First-principles data

With r²SCAN, we obtain for CTh<sub>2</sub> (Fd-3m) (remark: the magnetic order is undecided) a maximum local magnetic moment of 0.06 μB, a magnetization of 0.09 T and a magnitude of the spin polarization at the Fermi level of 21 %.
With r²SCAN+rVV10, we obtain for the (110) facet of Cu<sub>3</sub>Se<sub>2</sub>TaTe<sub>2</sub> (Cmm2) (remark: may be polar) a specific surface energy of 0.71 J/m2.
As measured, ZnGeP2 (I-42d) has a smallest direct gap of 2.37 eV (chalcopyrite, 298 K). With evGW0 from r²SCAN, we obtain for chalcopyrite ZnGeP2 (I-42d) a smallest direct gap from eigenvalue self-consistent GW0 of 2.17 eV.
With r²SCAN, we obtain for the (20-1) surface of Ag4In3(AsSe6O24)(SeO4)2 (C2/m) a specific surface energy of 0.33 J/m2.
With PBEsol, we obtain for CoSc<sub>2</sub>Si<sub>2</sub> (C2/m) an incompressibility of 130 GPa.
With PBEsol, we obtain for CaIn<sub>5</sub>Pd (P4/mmm) a net magnetic moment μ of 0.00 μB/atom.
With r²SCAN, we obtain for Vac<sub>La</sub><sup>0</sup> in Au<sub>2</sub>In<sub>4</sub>La (Pnma) (La-rich) an energy of formation of 2.42 eV.
Calculations on CuMg<sub>24</sub>Te<sub>32</sub>Zn<sub>7</sub> (P-42m) with r²SCAN+rVV10 yield an incompressibility of 41 GPa.
With r²SCAN, we obtain for Cu<sub>4</sub>Ga<sub>8</sub>Yb (I4/mmm) a specific surface energy of the easiest face in its most favourable termination of 0.68 J/m2 and a work function of the most stable termination of the lowest-energy surface of 4.04 eV.
With G₀W₀@r²SCAN, we obtain for Cd2SnSiAs4 (I-4) (start: r²SCAN) a lowest direct E<sub>g</sub>^QP (G0W0 from r2SCAN) of 0.90 eV and a lowest direct bandgap relative to the fundamental bandgap (one-shot GW from r2SCAN) of 0.00 eV.
With r²SCAN, we obtain for B<sub>2</sub>CoNb (Pnma) a modulus of rigidity of 184 GPa and a Young's modulus E of 452 GPa.
Calculations on B<sub>2</sub>CaRh<sub>2</sub> (Fddd) with r²SCAN yield a density of 6.19 g/cc, an energy above the convex hull of competing phases of -39 meV atom⁻¹, a crystal binding energy relative to isolated atoms of 5.77 eV atom⁻¹ and a density of states at the Fermi energy of 0.16 per eV per atom.
Calculations on GaGeS (P-3m1) with r²SCAN+rVV10 yield a V/N of 22.1 Å3/atom.
Calculations on AgInTe<sub>8</sub>Zn<sub>6</sub> (P-42m) with r²SCAN+rVV10 yield a net magnetic moment μ of 0.00 μB/atom.
Calculations on Ga<sub>Si</sub> in zinc-blende CSi with r²SCAN, against HSE06's band edges yield an acceptor ionisation energy (E<sub>A</sub> − E<sub>V</sub>) of 0.26 eV and a min(E<sub>T</sub> − E<sub>V</sub>, E<sub>C</sub> − E<sub>T</sub>) for the deepest defect level of 0.26 eV.
With r²SCAN+rVV10, we obtain for AgCuHgSe<sub>4</sub>Sn (I-4) a modulus of rigidity of 15 GPa and a Young's modulus E of 42 GPa.
Calculations on Ba<sub>3</sub>O<sub>5</sub>V (I4/mcm) with HSE06 yield a calculated band-gap energy of 2.50 eV.
With r²SCAN+rVV10, we obtain for CdGaSbSe (Pca21) a net magnetic moment μ of 0.00 μB/atom.
Calculations on LiLa2MoO6 (P21/c) with HSE06 yield a maximum local magnetic moment of 0.48 μB, a magnetization of 0.09 T and a FM stabilisation energy against the most favourable competing order of 2 meV per magnetic atom.
Calculations on CdCuGaS<sub>3</sub> (P-4) with r²SCAN yield an incompressibility of 75 GPa.
With r²SCAN, we obtain for Vac<sub>Cd</sub><sup>0</sup> in Cd<sub>2</sub>HgO<sub>3</sub> (Immm) (Cd-rich) an energy of formation of 4.00 eV.
With r²SCAN, we obtain for the (100) facet of Nb<sub>2</sub>O<sub>3</sub> (C2/c) (remark: on (100), C next to Nb, H to O) a r²SCAN barrier height ΔE‡ for dissociating adsorbed CH<sub>4</sub> of 1.30 eV, a ΔE‡_diss from CH<sub>4</sub>(g) (r²SCAN) of 1.076 eV, an energy of dissociatively adsorbed CH<sub>4</sub> with adjacent fragments, using the r²SCAN functional of 0.70 eV and an energy of the CH<sub>4</sub> dissociation transition state with the r2SCAN functional of 1.08 eV.
With the study of a defect (r²SCAN+rVV10, against HSE06's band edges), we obtain for Al<sub>i</sub> in Hg<sub>4</sub>MgS<sub>5</sub> (I-4m2) an E<sub>f</sub>(defect) at E<sub>F</sub> = (E<sub>V</sub> + E<sub>C</sub>)/2 for the most favorable chemical potentials of 0.19 eV and a midgap interstitial formation energy E<sub>form</sub> relative to the elemental phase of -2.33 eV.
Calculations on ScZrTe4 (P2/m) with r²SCAN+D4 yield an incompressibility of 28 GPa.
Calculations on CsLuS<sub>3</sub>Zn (Cmcm) with r²SCAN yield a net magnetic moment μ of 0.00 μB/atom.
Calculations on the (11-21) facet of BiIn<sub>2</sub>Se (P-3m1) with r²SCAN+rVV10 yield a specific surface energy of 0.44 J/m2.
Calculations on Sc<sub>3</sub>Zn (Pm-3m) with r²SCAN yield a ΔH<sub>f</sub> of -0.10 eV atom⁻¹.
Calculations on Mn<sub>16</sub>MoRh<sub>15</sub>Si<sub>16</sub> (Cm) with r²SCAN yield a modulus of rigidity of 72 GPa and a Young's modulus E of 186 GPa.
Calculations on the (11-1) facet of C<sub>6</sub>F<sub>12</sub>Te<sub>2</sub> (P2<sub>1</sub>/c) with r²SCAN+rVV10 yield a specific surface energy of 0.12 J/m2.
With RPBE, we obtain for the (100) facet of B2 ZnZr an adsorption energy of intact N<sub>2</sub> (RPBE) of -3.69 eV.
With r²SCAN, we obtain for Rh<sub>i</sub> in beta-AsRh<sub>2</sub> a binding energy of an extra rhodium atom to the host lattice of -2.62 eV, a partial atomic volume of a single added Rh atom of 32.5 Å^3 and a difference in total cell magnetic moment (with minus without one interstitial Rh atom) of 0.00 μB.
Calculations on the (001) facet of Al<sub>5</sub>Fe<sub>9</sub>La<sub>6</sub> (I4/mcm) with RPBE (remark: on (001), next to Al and La, at a higher saddle than the lowest, with the bond at 1.31 Å) yield an E<sub>TS</sub> for N<sub>2</sub> dissociation in RPBE of -0.543 eV.